First-principles data

r²SCAN predicts that ordered Ba₀.₅Sr₀.₅Nb₂O₆ (P2/m, monoclinic) (remark: doubtful: the cell and its end members may not have kept one structure) has a mixing energy relative to BaNb₂O₆ and SrNb₂O₆ in the Pbam structure of 3.792 meV per atom.